First-principles data

According to HSE06 hybrid DFT, PtAgCu8Al2 in P1 has a DOS within ~0.4 eV of EF of 0.226 states/eV per atom.
According to LAK, Al-site Ga (Ga_{Al}) (5-fold site) in LaAl3Si in I4mm (substitution level 1/15) has a DOS within ~0.4 eV of EF of 0.389 states/eV per atom.
According to rev-vdW-DF2, Hf5Ir3 in P63/mcm has a DOS within ~0.4 eV of EF of 0.863 states/eV per atom.
At the r2SCAN meta-GGA level, a neutral vacancy on the Ge sublattice (V_{Ge}) in HfTiGe in P4/nmm (24-site supercell) shows a DOS within ~0.4 eV of EF of 0.815 states/eV per atom.
According to MS-B86bl, Sc-site Re (Re_{Sc}) in rock salt ScSe in Fm-3m (25% Re doping) has a DOS within ~0.4 eV of EF of 0.550 states/eV per atom.
According to BLYP, Cr-site vanadium in Cr4Ga in I4/m (12.5% V doping) (remark: doubtful: the average over energy may be far from the value at the Fermi level itself, and can even change the other way) has a DOS within ~0.4 eV of EF of 0.801 states/eV per atom.
According to HSEsol, Cu-site Au (Au_{Cu}) (site 3 of 4) in Rh2PdCu9 in P4/mmm (substitution level 1/36) has a DOS within ~0.4 eV of EF of 0.432 states/eV per atom.
According to r2SCAN meta-GGA, Ta-site Hf (Hf_{Ta}) (10-fold site) in Ta2Ni3 in P4/nmm (substitution level 1/16) has a DOS within ~0.4 eV of EF of 0.454 states/eV per atom.
At the TM level, Ga-site Sn (Sn_{Ga}) in NaCl-type GaTe (substitution level 1/27) (remark: doubtful) shows a DOS within ~0.4 eV of EF of 0.487 states/eV per atom.
At the r2SCAN meta-GGA level, a neutral vacancy on the La sublattice (V_{La}) (site 1 of 3) in CaLa3Pt2 in Pmc21 (24-site supercell) shows a DOS within ~0.4 eV of EF of 0.887 states/eV per atom.
According to vdW-DF-cx, Mn2Ge in P63/mmc has a DOS within ~0.4 eV of EF of 0.981 states/eV per atom, a spin polarization near EF of -12.32 % and a maximum local spin moment of 2.222 μB.
According to HSE06 hybrid DFT, a neutral S-on-Mo antisite in TiMo2TaS8 in P-6m2 (36-atom cell) has a DOS within ~0.4 eV of EF of 0.258 states/eV per atom.
According to DFT (PBEsol), Mo-site Fe (Fe_{Mo}) in MoNi2Si3 in Pmc21 (substitution level 1/4) has a DOS within ~0.4 eV of EF of 0.321 states/eV per atom, a spin polarization near EF of 4.74 %, a total magnetization of the cell of 1.192 μB and a maximum local spin moment of 1.033 μB.
At the BEEF-vdW level, Nb3VCu8 in C2/m shows a DOS within ~0.4 eV of EF of 0.686 states/eV per atom and a mixing energy relative to NbCu2 and VCu2 in the Immm structure of 0.036 meV/atom.
According to DFT (PBEsol), Zn substituting for Co in NbVCo2 in P4/mmm (1 in 16) has a DOS within ~0.4 eV of EF of 1.177 states/eV per atom.
At the r2SCAN meta-GGA level, a neutral Pd vacancy (next to 8 Pd and 4 Sc) in MgScPd6 in P4/mmm (32-atom cell) shows a DOS within ~0.4 eV of EF of 0.723 states/eV per atom.
According to r2SCAN meta-GGA, neutral C at an interstitial site (C_{i}) in Nb3Ru5Co2Ag2 in Pm (24-site supercell) (remark: doubtful) has a DOS within ~0.4 eV of EF of 0.656 states/eV per atom, a spin polarization near EF of -7.83 %, a total magnetization of the cell of 2.778 μB and a maximum local spin moment of 1.627 μB.
At the DFT-LDA level, a neutral Al-on-Mg antisite in Mg2IrAl3 in P63/mmc (36-atom cell) shows a DOS within ~0.4 eV of EF of 0.390 states/eV per atom.
According to HSE06 hybrid DFT, S-site O (O_{S}) in WC-type HfS in P-6m2 (substitution level 1/18) has a DOS within ~0.4 eV of EF of 0.065 states/eV per atom.
According to r2SCAN meta-GGA, Sc4NiCu3 in P4/mmm has a DOS within ~0.4 eV of EF of 0.704 states/eV per atom.
At the HISS level, ScHf3Al8 in P3m1 shows a DOS within ~0.4 eV of EF of 0.302 states/eV per atom.
According to HSE06 hybrid DFT, Ag7Cu2 in C2/m has a DOS within ~0.4 eV of EF of 0.225 states/eV per atom.
At the MGGAC level, a neutral vacancy on the Pd sublattice (V_{Pd}) (next to 4 Ga, 2 Mg and 6 Pd) in MgPd5Ga2 in I4/mmm (32-site supercell) shows a DOS within ~0.4 eV of EF of 0.278 states/eV per atom.
According to r2SCAN meta-GGA, La5Si3O in Fmmm has a DOS within ~0.4 eV of EF of 0.788 states/eV per atom.